PtPd3Ni4 (I4/mmm, no. 139) was studied in PET-OMat-S (machine-learned potential), where its isotropic shear modulus μ (Hill approximation) equals 70.58 GPa, its Hill-averaged Young's modulus equals 187.8 GPa, its elastic constant C11 equals 253.5 GPa, its elastic constant C12 equals 145.6 GPa, its elastic constant C13 equals 160.1 GPa and its elastic constant C33 equals 225.1 GPa.
Within r2SCAN+rVV10, P_S (site 2 of 4) in Mg2Cd3S4Se (Imm2, no. 44) (1 in every 20 substituted) is found to have an energy of substitution of 2.82 eV.